formula; space group; case; theory; formation energy (E_F = E_g/2) [eV]
Mg2CdZnSe4; I-42m; Al on Mg's site, in the growth that favours it most; r²SCAN+rVV10 with HSE06 band edges; -0.43